Calculated properties

Crystal & Theory & Remark & Binding energy of the complex (neutral pair from neutral constituents, positive if bound) [eV] \\
\hline
F_Se–V_Se complex with both defects in the same Se plane of free-standing monolayer 2H-WSe2 & r2SCAN+rVV10 & the same atoms are lower as another defect; not checked against measurements & 0.20 \\
N_S/V_S complex (vacancy on the opposite side of the layer) in free-standing monolayer 2H-MoS2 & HSE & not checked against measurements & 1.00 \\
molybdenum atom replacing tungsten next to a missing sulfur atom in a free-standing 2H-WS2 monolayer & r2SCAN+rVV10 & not checked against measurements & 0.00 \\